SrCaRu2O6 (space group P4/mmm) / SCAN (remark: doubtful) / formation energy: -1.97 eV per atom
CsRbLi2Cd2Te4 (space group C222) / HSE06 hybrid DFT / formation energy: -1.02 eV per atom
rhombohedral Mg7 S3 Te4 (space group #160) / BEEF-vdW (remark: doubtful: it includes the strain energy of another functional's geometry) / formation energy: -1.09 eV per atom
monoclinic Co2 Ir1 Mn3 Si6 (space group #12) / DFT (PBEsol) / formation energy: -0.55 eV per atom
triclinic Mg2 O3 Se2 Zn3 (space group #1) / MACE-MPA-0 (machine-learned potential) / formation energy: -1.50 eV per atom
rhombohedral ordered Ga2.5Al0.5N2P (space group #146) / DFT (PBEsol) / formation energy: -0.44 eV per atom
Pb2Bi2S5 (space group P-3m1), P-3m1 order with 0% unlike pairs / HSE06 hybrid DFT (remark: doubtful: it includes the strain energy of another functional's geometry) / formation energy: -0.22 eV per atom
GeSe3 (space group P21/m) / HSE06 hybrid DFT (remark: doubtful: it includes the strain energy of another functional's geometry) / formation energy: 0.00 eV per atom
triclinic C5H9I4Hg2NO2 (space group #1) / r2SCAN+D3(BJ) / formation energy: -0.46 eV per atom
trigonal As1 Bi1 Hg3 Na2 Rb1 (space group #156) / HSE06 hybrid DFT (remark: doubtful: it includes the strain energy of another functional's geometry) / formation energy: -0.20 eV per atom
tetragonal Ru4 Ti3 (space group #139) / AM05 / formation energy: -0.23 eV per atom
hexagonal In1 Y1 Zn1 (space group #189) / HSE06 hybrid DFT (remark: doubtful: it includes the strain energy of another functional's geometry) / formation energy: -0.52 eV per atom
orthorhombic Cs1 Hg2 In1 Te4 (space group #23) / r2SCAN+D3(BJ) (remark: doubtful: it includes the strain energy of another functional's geometry) / formation energy: -0.53 eV per atom
CsRbAg2SSe (space group Amm2) / DFT (PBEsol) / formation energy: -0.65 eV per atom
monoclinic Ca2 Co1 Pt3 (space group #12) / HSE06 hybrid DFT / formation energy: -0.89 eV per atom
hexagonal ordered Ti2Sn0.5Si0.5N (space group #187) / DFT (PBEsol) / formation energy: -1.29 eV per atom
Mo4Al3 (space group Fmmm) / MACE-MPA-0 (machine-learned potential) / formation energy: -0.10 eV per atom
tetragonal Ca1 Ga1 Pb1 Pt2 (space group #129) / DFT (PBEsol) / formation energy: -0.58 eV per atom
trigonal Mo1 Re1 S6 Ti1 (space group #156) / HSE06 hybrid DFT (remark: doubtful: it includes the strain energy of another functional's geometry) / formation energy: -0.84 eV per atom
Ta6InSn (space group Pm-3) / r2SCAN meta-GGA / formation energy: 0.01 eV per atom
orthorhombic B4 Mo3 V1 (space group #36), ordered, space group Cmc21, 40% unlike pairs / HSE06 hybrid DFT (remark: doubtful: it includes the strain energy of another functional's geometry) / formation energy: -0.63 eV per atom
CaAu2Sn7 (space group I4/mmm) / HSE06 hybrid DFT / formation energy: -0.11 eV per atom
LuSe2 (space group Pma2) / DFT (PBEsol) / formation energy: -1.49 eV per atom
monoclinic C4H4N6O5 (space group #14) / r2SCAN+D3(BJ) / formation energy: -0.18 eV per atom
TaRuAl (space group Amm2) / PET-MAD-S 1.6 (machine-learned potential) / formation energy: -0.40 eV per atom
cubic Li2 Mo1 Se4 (space group #227) / vdW-DF-C09 / formation energy: -0.63 eV per atom
trigonal C1 Ga1 Mn1 V1 (space group #164) / MACE-MPA-0 (machine-learned potential) / formation energy: -0.35 eV per atom
LuNiGa2 (space group Cmcm) / r2SCAN meta-GGA / formation energy: -0.69 eV per atom
LaMn2Si2N (space group Cmmm) / r2SCAN meta-GGA (remark: doubtful: it includes the strain energy of another functional's geometry) / formation energy: -0.65 eV per atom
triclinic C54H58Si2 (space group #2) / HSE06+D3(BJ) (remark: doubtful: it includes the strain energy of another functional's geometry) / formation energy: -0.06 eV per atom
Cd2HfZrN4 (space group P2/m) / rev-vdW-DF2 / formation energy: -0.92 eV per atom
monoclinic Co1 Fe8 Pd3 (space group #10) / DFT (PBEsol) / formation energy: 0.09 eV per atom